Calculated properties

According to r2SCAN+rVV10, the CO adsorption complex on an amorphous SiO₂ surface carrying Si-CH₃ groups (4.1 groups/nm²) (0.69 intact molecules per nm²) (remark: not checked against measurements; one small patch, and a learned potential made the glass) has an Ead (negative values indicate attraction to the surface) of -0.21 eV.
At the rev-vdW-DF2 level, H₂S/β-Mo₂N(001) (clean surface) (0.69 intact molecules per nm²) (remark: the same calculation in r2SCAN+rVV10 missed its lab check; the surface is metastable, as it has a lower form; at best metastable, as a reacted form is lower in r2SCAN+rVV10; a bond of the surface opens) shows an Ead (negative values indicate attraction to the surface) of -0.89 eV.
According to RPBE-D3//r2SCAN+rVV10, InMe3 adsorbed on bare wurtzite ZnO(10-10) (0.75 intact molecules per nm²) (remark: not checked against measurements; partly dissociated, with a bond stretched by over 18%; at best metastable, as a reacted form is lower in r2SCAN+rVV10) has an Ead (negative values indicate attraction to the surface) of -1.80 eV.
At the r2SCAN+rVV10//rev-vdW-DF2 level, SiF₂I₂ on the silicon-terminated IrSi(011) surface, Miller index referred to axes b < a < c (remark: the same calculation in rev-vdW-DF2 missed its lab check) shows an adsorption energy, with more negative values meaning stronger binding of -0.71 eV and a formation energy ΔEf with respect to gaseous HF, SiH₄, HI and H₂ of -4.70 eV.
According to rev-vdW-DF2//r2SCAN+rVV10, NF₃ adsorbed on the β-Si₃N₄(0001) surface bearing 6.0 F and 6.0 NH groups per nm² (0.67 intact molecules per nm²) (remark: not checked against measurements) has an Ead (negative values indicate attraction to the surface) of -0.18 eV.
At the RPBE//rev-vdW-DF2 level, C₂H₂/Mo₃Si(110) (Si-terminated) (remark: the same calculation in rev-vdW-DF2 missed its lab check) shows an adsorption energy, with more negative values meaning stronger binding of -1.65 eV and a formation energy referenced to gas-phase CH₄ and H₂ of 2.89 eV.
According to RPBE//rev-vdW-DF2, Mo((CH3)3CN)2(N(CH3)2)2 adsorbed on Mo(110) precovered with 1.7 N(CH3)2 per nm² (supercell area of 1.75 nm²) (remark: the same calculation in rev-vdW-DF2 missed its lab check on clean surfaces) has an adsorption energy, with more negative values meaning stronger binding of 0.49 eV and a ΔE_ads relative to the clean surface (positive = weaker adsorption) of 0.92 eV.
At the rev-vdW-DF2 level, Al(Me-amd)I2/NiAl(110) (Al/Ni termination) (Me-amd: N,N'-dimethylacetamidinate) (remark: this method missed its lab check; some starts fell apart, so it may be short-lived) shows an adsorption energy, with more negative values meaning stronger binding of -1.76 eV and a ΔE_form, energy zero set by solid Al and CH₄, NH₃, HI and H₂ gases of -0.57 eV.